Calculated properties

orthorhombic ordered Mg0.5Zn0.5S0.5Se0.5 (space group Pmm2, no. 25) (+2% axial strain in the [001] direction) was studied in PBE, where its V/N equals 23.5 Å3/atom.